First-principles data

aqueous-phase [Ta(C$_6$H$_4$O$_2$)$_2$(OH)$_2$]− (distorted octahedral, singlet, ligand bound by 4 phenolic O; ligand, in any protonation state: catecholate) was studied in ωB97M-V/SMD//B3LYP-D4 with no outer waters, where its Ta charge in Knizia's intrinsic atomic orbital scheme equals 1.97 e, its mean intrinsic atomic orbital charge per catecholate ligand equals -1.08 e, its mean IAO charge of the hydroxo ligands equals -0.40 e and its q$_{IAO}$(most positive H) equals 0.414 e.